Calculated properties

GaY4TeSe2 [P2/m], neutral Ga-on-Te antisite (Ga_{Te}), 32-atom host supercell by r2SCAN+SOC => electronic DOS in a window of about ±0.4 eV centered on the Fermi energy 0.342 states/eV per atom
TiMo2TaS8 [P-6m2], neutral Mo vacancy, 36-atom cell by BEEF-vdW => electronic DOS in a window of about ±0.4 eV centered on the Fermi energy 0.380 states/eV per atom
rock-salt LuS by WC => electronic DOS in a window of about ±0.4 eV centered on the Fermi energy 0.388 states/eV per atom
Sc4BiTe2Se [P2/m], Sb substituting for Bi, 1 in 4 by r2SCAN+SOC => electronic DOS in a window of about ±0.4 eV centered on the Fermi energy 0.577 states/eV per atom
ordered Zr0.5Hf0.5Pd [Cmmm] by hybrid DFT (HSE06) => electronic DOS in a window of about ±0.4 eV centered on the Fermi energy 0.694 states/eV per atom
Pd4MgBa2Sb3 [P-4m2], neutral C in an interstitial position (C_{i}), 30-atom host supercell by HISS => electronic DOS in a window of about ±0.4 eV centered on the Fermi energy 0.275 states/eV per atom
GaRh7 [Fm-3m] by rev-vdW-DF2 => electronic DOS in a window of about ±0.4 eV centered on the Fermi energy 1.058 states/eV per atom
CoLaO3 [R-3c], neutral La vacancy (V_{La}), 40-atom host supercell by DFT-PBEsol (remark: doubtful: the moment doesn't fit the electron count, so bands are partly filled on this k-mesh) => electronic DOS in a window of about ±0.4 eV centered on the Fermi energy 0.669 states/eV per atom, spin polarization near EF -57.31 %, total magnetization of the cell 12.16 μB, max. atomic spin moment ms 1.324 μB